First-principles data

Task: estimate the r²SCAN+rVV10 result for a near-interface O vacancy complexed with 2 F atoms at a-SiO₂/monolayer MoS₂ (1.8 Å into the a-SiO₂ from interface 1) (remark: one site in one model; not checked against measurements).
Answer: binding energy (positive if bound) relative to 2 separate atoms of interstitial F 6.9 Å into the amorphous SiO2 (Fermi level at mid-gap of monolayer MoS2) 6.60 eV and binding energy (positive if bound) relative to 2 separate atoms of interstitial F 6.9 Å into the amorphous SiO2 (Fermi level at the CBM of monolayer MoS2) 4.87 eV